crystal; system; functional; remark; computed mean energy of the majority-spin Re d level in the gap (above the valence band edge) [eV]; computed bottom of the majority-spin Re d level in the gap (above the valence band edge) [eV]; computed top of the majority-spin Re d level in the gap (above the valence band edge) [eV]; filling of the majority-spin Re d level in the gap [%]; share on Re of the majority-spin Re d level in the gap [%]
Re-doped In₂O₃ (Ia-3, 9.5×10²⁰ cm⁻³, 3.12% of In sites substituted); periodic array of neutral dopants, site beside 6 O, at the undoped r2SCAN lattice, site symmetry -3, no spin-orbit coupling; TASK on r2SCAN geometries; not checked against measurements; 1.38; 1.19; 1.46; 100; 64